DFT results

compound & space group & case & method & remark & result \\
\hline
AgNiCo2 & P4/mmm & - & DFT (r2SCAN) & - & a 3.605 Å; cell parameter along the c axis 3.850 Å \\
AlGa4Pt3La2 & P-4m2 & hafnium substituting for lanthanum (Hf_La), substitution level 1/8 & DFT (r2SCAN) & - & D(E) averaged from about 0.4 eV below to about 0.4 eV above EF 0.507 states/eV per atom \\
Pd2Pt5Mg (100) surface & I4/mmm & 7.8 Å thick layer & HSE12 & doubtful: the k-mesh, or the interpolation on it, may be too coarse & D(E) averaged from about 0.2 eV below to about 0.2 eV above EF 0.373 states/eV per atom \\
Sc2Te3 & C2/m & neutral scandium interstitial (Sc_i), 30-atom supercell & DFT (r2SCAN) & - & largest displacement of a host atom 0.061 Å \\
CaAgAsO4 & I-4 & neutral F interstitial, 28-atom cell & DFT (PBEsol) & - & net μ_spin per cell 1.001 μB; highest spin magnetic moment among all atomic sites 0.310 μB \\
Na2Sb2Se3S & Pm & - & DFT (r2SCAN) & doubtful & directionally averaged hole effective mass (harmonic mean) 0.941 m_0 \\
Au4InSb & F-43m & - & PET-MAD-S 1.6 (machine-learned potential) & - & atomic volume 20.6 Å^3/atom \\
SrAcFeO4 & I4mm & - & DFT (PBEsol) & - & D(E) averaged from about 0.4 eV below to about 0.4 eV above EF 0.336 states/eV per atom; near-EF spin polarization -44.49 %; highest spin magnetic moment among all atomic sites 2.855 μB \\
CoPdNi & C2/m & (100) surface, 10.6 Å film & DFT (r2SCAN) & - & average nearest-neighbor distance 2.457 Å; slab thickness d between the centres of the outermost atoms 8.803 Å; separation of the closest pair of atoms 2.352 Å \\
Sr2SbSnP & P21/m & (010) surface, 17.6 Å film & DFT (r2SCAN) & - & surface energy 0.63 J/m² \\
CdHg2SeTe2 & Imm2 & (100) surface, 6.8 Å film & DFT (r2SCAN) & - & surface energy 0.23 J/m² \\
Hf5MgN6 & C2/m & - & DFT (r2SCAN) & - & formation energy per atom -1.93 eV/atom \\
Zr4C2SbS & P-6m2 & Sc substituting for Zr (site 1 of 2), 1 in 16 & DFT (r2SCAN) & - & D(E) averaged from about 0.4 eV below to about 0.4 eV above EF 0.376 states/eV per atom \\
Co2Fe & R3m & manganese substituting for cobalt (Mn_Co) (16-fold site), substitution level 1/16 & DFT (PBEsol) & - & D(E) averaged from about 0.4 eV below to about 0.4 eV above EF 1.140 states/eV per atom; near-EF spin polarization -40.70 %; net μ_spin per cell 44.77 μB; highest spin magnetic moment among all atomic sites 3.227 μB \\
Au2MgSrGe2 & C2/m & lithium substituting for gold (Li_Au), substitution level 1/8 & r2SCAN+rVV10+SOC & doubtful: it includes the strain energy of another functional's geometry & substitution energy 0.38 eV \\
SnRh2Y & I4/mmm & aluminum substituting for tin (Al_Sn), substitution level 1/8 & PET-OMAD-S (machine-learned potential) & - & substitution energy -0.25 eV \\